K6InS4Cl (space group P6_3mc, #186) / r²SCAN+rVV10 / avg. Bader vol. (K) 22.0 Å³ / avg. Bader vol. (In) 18.1 Å³ / avg. Bader vol. (S) 39.3 Å³ / avg. Bader vol. (Cl) 32.2 Å³
Ca3Ga5Al6 (space group Pmmn, #59) / DFT-r2SCAN / avg. Bader vol. (Ca) 14.7 Å³ / avg. Bader vol. (Ga) 30.2 Å³ / avg. Bader vol. (Al) 15.1 Å³
Ca4AuSn3 (space group Pmm2, #25) / DFT-r2SCAN / avg. Bader vol. (Ca) 16.0 Å³ / avg. Bader vol. (Au) 41.3 Å³ / avg. Bader vol. (Sn) 43.2 Å³
ZrTi3In3 (space group P6_3/m, #176) / DFT-r2SCAN / avg. Bader vol. (Zr) 18.2 Å³ / avg. Bader vol. (Ti) 15.3 Å³ / avg. Bader vol. (In) 25.2 Å³
FeNpBr6 (space group P-31m, #162) / r²SCAN+U+rVV10 / avg. Bader vol. (Fe) 11.5 Å³ / avg. Bader vol. (Np) 19.4 Å³ / avg. Bader vol. (Br) 36.8 Å³
Sr3InO (space group C2/m) / r²SCAN+rVV10 / avg. Bader vol. (Sr) 27.7 Å³ / avg. Bader vol. (In) 64.4 Å³ / avg. Bader vol. (O) 22.3 Å³
SrLaCuAlO5 (space group Pbcm, #57) / r²SCAN+U / avg. Bader vol. (Sr) 16.6 Å³ / avg. Bader vol. (La) 17.8 Å³ / avg. Bader vol. (Cu) 9.8 Å³ / avg. Bader vol. (Al) 3.5 Å³ / avg. Bader vol. (O) 14.4 Å³
Rb2PaUO6 (space group P4/mmm, #123) / DFT-r2SCAN / avg. Bader vol. (Rb) 22.4 Å³ / avg. Bader vol. (Pa) 15.7 Å³ / avg. Bader vol. (U) 15.4 Å³ / avg. Bader vol. (O) 14.9 Å³
PdPtGa (space group Pnma, #62) / DFT-r2SCAN / avg. Bader vol. (Pd) 15.4 Å³ / avg. Bader vol. (Pt) 18.1 Å³ / avg. Bader vol. (Ga) 10.7 Å³
Tl2GeI2Cl2 (space group I4/mmm, #139) / r²SCAN+rVV10 / avg. Bader vol. (Tl) 32.0 Å³ / avg. Bader vol. (Ge) 16.0 Å³ / avg. Bader vol. (I) 48.5 Å³ / avg. Bader vol. (Cl) 26.9 Å³
AcCdSi (space group Imma, #74) / DFT-r2SCAN / avg. Bader vol. (Ac) 27.7 Å³ / avg. Bader vol. (Cd) 27.9 Å³ / avg. Bader vol. (Si) 24.3 Å³
SrCu5In2 (space group Immm, #71) / DFT-r2SCAN / avg. Bader vol. (Sr) 18.7 Å³ / avg. Bader vol. (Cu) 16.4 Å³ / avg. Bader vol. (In) 23.3 Å³
Ca4Pd3Zn (space group I4/mcm, #140) / DFT-r2SCAN / avg. Bader vol. (Ca) 14.9 Å³ / avg. Bader vol. (Pd) 33.6 Å³ / avg. Bader vol. (Zn) 18.5 Å³
LaHf2Co9 (space group R-3m, #166) / DFT-r2SCAN / avg. Bader vol. (La) 18.7 Å³ / avg. Bader vol. (Hf) 13.9 Å³ / avg. Bader vol. (Co) 13.5 Å³
K2Cr2SnS6 (space group C2/m, #12) / DFT-r2SCAN / avg. Bader vol. (K) 21.5 Å³ / avg. Bader vol. (Cr) 9.9 Å³ / avg. Bader vol. (Sn) 14.5 Å³ / avg. Bader vol. (S) 28.2 Å³
Ti4CN3 (space group P2/c, #13) / DFT-r2SCAN / avg. Bader vol. (Ti) 7.7 Å³ / avg. Bader vol. (C) 12.0 Å³ / avg. Bader vol. (N) 11.5 Å³
MgZr (space group P-3m1, #164) / DFT-r2SCAN / avg. Bader vol. (Mg) 17.8 Å³ / avg. Bader vol. (Zr) 27.2 Å³
Li4MnTiO6 (space group C2, #5) / r²SCAN+U / avg. Bader vol. (Li) 2.9 Å³ / avg. Bader vol. (Mn) 6.5 Å³ / avg. Bader vol. (Ti) 6.6 Å³ / avg. Bader vol. (O) 13.0 Å³
Eu3Au (space group Pnma, #62) / DFT-r2SCAN / avg. Bader vol. (Eu) 31.9 Å³ / avg. Bader vol. (Au) 41.6 Å³
La3U2Tc4 (space group C2/m) / DFT-r2SCAN / avg. Bader vol. (La) 25.0 Å³ / avg. Bader vol. (U) 24.5 Å³ / avg. Bader vol. (Tc) 23.6 Å³
BeFeGe2O6 (space group C2/c, #15) / r²SCAN+U / avg. Bader vol. (Be) 1.4 Å³ / avg. Bader vol. (Fe) 10.4 Å³ / avg. Bader vol. (Ge) 7.6 Å³ / avg. Bader vol. (O) 14.3 Å³
C15H12N4O4S (space group P-1, #2) / r²SCAN+rVV10 / avg. Bader vol. (C) 9.7 Å³ / avg. Bader vol. (H) 5.8 Å³ / avg. Bader vol. (O) 16.3 Å³ / avg. Bader vol. (N) 12.1 Å³ / avg. Bader vol. (S) 23.1 Å³
Sr3ZnPtO6 (space group R-3c, #167) / DFT-r2SCAN / avg. Bader vol. (Sr) 16.0 Å³ / avg. Bader vol. (Zn) 10.6 Å³ / avg. Bader vol. (Pt) 11.8 Å³ / avg. Bader vol. (O) 13.2 Å³
ZrPdCuIn (space group F-43m, #216) / DFT-r2SCAN / avg. Bader vol. (Zr) 14.1 Å³ / avg. Bader vol. (Pd) 20.4 Å³ / avg. Bader vol. (Cu) 15.6 Å³ / avg. Bader vol. (In) 18.3 Å³